Formula, Space group, Theory, Remark, Mixing enthalpy with respect to C2/m Ni2CuTe6 and C2/m Ni2CuS6 [meV/atom]
Ni2CuTeS5, Cm, HISS+SOC, doubtful: it includes the strain energy of another functional's geometry, 184.3
CuNi2Te4S2, #8, r2SCAN+rVV10, doubtful: it includes the strain energy of another functional's geometry, 28.70